Simulation summary

surface reaction CH3CCH2(ads) + O(ads) → CH3CCH(ads) + OH(ads) on Mo(110) / harmonic transition-state theory on RPBE//rev-vdW-DF2 (remark: a lower path, on which other bonds change too, may exist) / log10 of the forward reaction rate per site in s⁻¹ at unit coverages and 200 °C 1.1 / log10 of the forward reaction rate per site in s⁻¹ at unit coverages and 300 °C 3.3 / log10 of the forward reaction rate per site in s⁻¹ at unit coverages and 400 °C 4.8 / log10(k_rev/s⁻¹) at 300 °C, per site at unit coverages 2.6
the reaction Ru(Me-amd)2(CO)* → Ru(Me-amd)2* + CO* on Al-terminated RuAl(100), Me-amd: N,N'-dimethylacetamidinate / harmonic transition-state theory on RPBE//rev-vdW-DF2 / 200 °C forward rate constant, log10(k/s⁻¹) -5.0 / 300 °C forward rate constant, log10(k/s⁻¹) -1.8 / 400 °C forward rate constant, log10(k/s⁻¹) 0.5 / log10(k_rev/s⁻¹) at 300 °C, per site at unit coverages 9.2